Crystal & Symmetry & System & Method & Remark & γ_surf [J/m2] \\
\hline
Sr4RhAg (010) & C2/c & thickness t = 14.4 Å & r2SCAN+D3(BJ)-ATM & - & 0.48 \\
Au2Ga2Sn (0001) & P6_3/mmc & thickness t = 12.8 Å & DFT-r2SCAN & - & 0.83 \\
AgSO4 (100) & I-4 & thickness t = 5.9 Å & DFT-r2SCAN & - & 0.21 \\
BaCaAs2 (11-20) & P-6m2 & thickness t = 9.4 Å & r2SCAN+D4 & - & 0.85 \\
Ag2TlAsS4 (100) & I222 & thickness t = 10.0 Å & DFT-PBEsol & doubtful: the cells may differ in a second way, such as a distortion that only some of them made, so their differences needn't come from the stated change & 0.19 \\
Ta4CoP & P4/mcc & (101) surface, 5.7 Å film & DFT-PBEsol & - & 2.82 \\
Fe2Pt2Ni5 (001) & C2/m & thickness t = 12.5 Å & r2SCAN+rVV10 & doubtful: it includes the strain energy of another functional's geometry & 2.06 \\
β-BiF3 (100) & - & thickness t = 9.8 Å & DFT-PBEsol & - & 0.50 \\
IrNi2Sb6 (10-11) & P-31m & thickness t = 11.3 Å & DFT-PBEsol & - & 0.98 \\
Nb3B2 (101) & P4/mbm & thickness t = 8.7 Å & BEEF-vdW & doubtful: it includes the strain energy of another functional's geometry & 3.43 \\
paramontroseite VO2 (100) & - & thickness t = 18.5 Å & DFT-HSE06 & doubtful: it includes the strain energy of another functional's geometry & 0.62 \\
NbMoN2 (11-20) & P6_3/mmc & thickness t = 4.3 Å & DFT (LDA) & doubtful: it includes the strain energy of another functional's geometry & 3.24 \\